Task: estimate the PBE0-D3(BJ)//ωB97X-D3(BJ) result for the gas-phase dissociative ionization e⁻ + Ti(NMe2)3(SMe) → Ti(NMe2)3 + SMe⁺ (rearranged) + 2 e⁻ (remark: not checked against measurements).
Answer: thermochemical threshold at 0 K 11.32 eV

Task: estimate the rev-vdW-DF2 result for the band of the W-F stretch of F bonded to Hf and W (mixed with the Hf-F stretch of F bonded to Hf and W; skeletal bend at W bonded to five F and two O; one mode per cell) at the reacting site after the step O-H* + WF6 → O-WF5* + HF on hydroxylated (-111) surface of monoclinic HfO2 with 2.3 terminal OH/nm² and 2.3 bridging OH/nm² (cell covering 1.3 square nanometres) (remark: such values missed their lab check in r2SCAN+rVV10; other bonds also changed, which the equation doesn't show; the product may have lower forms).
Answer: vibrational frequency in the harmonic approximation 385 cm^-1

Task: estimate the rev-vdW-DF2 result for the reaction H2O* + O* → 2 OH* on Si/Ti-terminated Ti5Si3(0001) (remark: the program warned about an electronic state; the barrier may be too low, as DFT didn't follow the whole path).
Answer: O–H distance in the transition state, breaking bond 1.34 Å, H···O distance in the TS geometry (bond making) 1.13 Å, imaginary frequency of the transition state (magnitude, rigid slab) 608 cm^-1, net adsorbate charge at the transition state from Bader analysis -1.28 e and ΔZPE‡ (forward) -0.11 eV

Task: estimate the HSE06 (relaxed in HSE06) result for an O vacancy with one H inside, in amorphous InGaSnZnO of composition In:Ga:Sn:Zn = 2:1:1:2 (avg. over sites) (remark: a learned potential made the glass; not checked against measurements).
Answer: insertion energy per H into the vacancy from H2 gas, empty charge state 0, filled charge state +1, E_F = CBM (negative means favourable) -0.41 eV and insertion energy per H into the vacancy from H2 gas, empty charge state +2, filled charge state +1, E_F = CBM (negative means favourable) -0.15 eV

Task: estimate the ωB97M-V/SMD//B3LYP-D4 with no outer waters result for the reaction of [Ge(C6H4O2)(OH)4]²⁻ with C6H6O2 in water to give [Ge(C6H4O2)2(OH)2]²⁻ plus 2 H2O (ligand, in any protonation state: catecholate) (remark: not checked against measurements, and ωB97M-V/SMD's mean absolute error on binding constants is 9.3 log units).
Answer: decadic logarithm of K_eq at 25 °C 10.7 and standard Gibbs energy of reaction (Δ_rG°) at 25 °C -61.3 kJ/mol

Task: estimate the ωB97M-V/C-PCM//B3LYP-D4 result for the aqueous Cd–Se oxidation reaction between Br2 and the Cd(OH)(H2O)2–SeH molecular cluster model of CdSe (with 3 extra water molecules treated explicitly, 1 mol L⁻¹ etchant, oxidation via a multistep mechanism) (remark: this method missed its lab check; the change with temperature is unreliable; rough, as its top isn't a saddle; the metal has fewer neighbors than in many solids, so may react far more easily than its film; the metal may hold too few waters; ωB97M-V's barriers on metals are below measured ones).
Answer: log10(k_Eyring/s⁻¹) per bond at 80 °C with 1 mol/L etchant 11.3

Q: What does HSE06 give for a nitrogen–germanium defect pair (N_i–Ge_Ga) in wurtzite gallium mononitride (P63mc) (charge +1, spin 1/2, about C1 symmetry, nucleus: Ga with 4 N at 1.90 to 1.93 Å, 1.9 Å from the atom with the most spin)?
A: The ⁶⁹Ga quadrupole coupling constant is 23.7 MHz, the η_Q is 0.30, the atomic spin population (Voronoi partitioning) is 0.009 electrons, the integrated p spin density inside the atomic PAW sphere is 0.006 electrons and the d-orbital spin population in the atom's PAW sphere is 0.008 electrons.

Q: What does r2SCAN ΔSCF on HSE06 geometries give for an O atom (bonded to 3 Zr at 2.01 to 2.19 Å; 2.5 Å from the defect's centre; 0.7 Å into the amorphous ZrO2 from the interface) at an O vacancy (charge 0; 1.9 Å into the amorphous ZrO2 from the interface) in a stack of a-ZrO2/a-Al2O3 stack (remark: atoms' shifts narrowly missed their lab check; one small model of the interface)?
A: The O 1s core-level shift (CLS) referenced to the same atom in the defect-free cell is 0.02 eV.

Q: What does r2SCAN give for an O atom (bonded to 3 Ga; 2.52 Å from the defect) at an O vacancy (charge +2; the missing O was bonded to 3 Ga; nearest metals Ga at 2.0 Å, Ga at 2.0 Å, Ga at 2.3 Å, Ga at 2.8 Å and Ga at 3.0 Å) in non-crystalline In-Ga oxide of metal composition In:Ga = 1:5 (remark: not checked against measurements; a learned potential made the glass; without the cell's charged background, about 0.2 eV higher per unit of positive charge; with the core hole its sign may differ)?
A: The initial-state oxygen 1s core-electron binding energy minus its mean value in the film without defects is 0.53 eV and the defect-induced initial-state shift in the O 1s binding energy of the same atom is 0.38 eV.

Q: What does ωB97M(2) with measured sublimation enthalpies and rev-vdW-DF2's formation energy of the solid give for the reaction CoH(PF3)4(g) + Si2Cl6(g) + 5/2 H2(g) → CoSi2(s) + 4 PF3(g) + 6 HCl(g) (remark: the same calculation in ωB97M-V missed its lab check)?
A: The change in enthalpy on reaction, ΔH, at 298 K is 6.85 eV.

Task: estimate the r2SCAN with a full core hole result for an O atom (neighbours Zn at 1.95 Å (which has 4 O), Zn at 1.97 Å (4 O), Zn at 1.98 Å (4 O), Zn at 1.99 Å (4 O)) in amorphous Ga-Zn oxide (Ga:Zn = 1:5) (defect-free, quenched sample 4, 1 eV broadening, energy scale calibrated to ZnO's measured peak) (remark: such values missed their lab check; a learned potential made the glass).
Answer: O K-edge onset energy (σ = 0.25 Mb) 532.23 eV, centre of gravity of the oxygen K-edge X-ray absorption spectrum over 528–548 eV 538.70 eV, location of the 1st of 3 maxima in the O K-edge absorption cross-section 534.4 eV, energy of the 2nd of 3 maxima in the oxygen K-edge X-ray absorption spectrum 543.5 eV and O K-edge photoabsorption peak location (no. 3 of 3) 546.5 eV

Q: What does harmonic transition-state theory on optB88-vdW//rev-vdW-DF2 give for the elementary step Ir(cyclo[C(CHCH3)CHCHCHCH])(CHD)* → Ir(CHD)* + cyclo[C(CHCH3)CHCHCHCH]* over Ir(111) (chd: 1,3-cyclohexadiene) (remark: the same calculation in rev-vdW-DF2 missed its lab check on barriers; an adsorbate's ring lies on the surface, and has nearly left its metal)?
A: The base-10 logarithm of the forward reaction rate constant in s⁻¹ at 200 °C is 8.8, the base-10 logarithm of the forward reaction rate constant in s⁻¹ at 300 °C is 9.8 and the base-10 logarithm of the forward reaction rate constant in s⁻¹ at 400 °C is 10.5.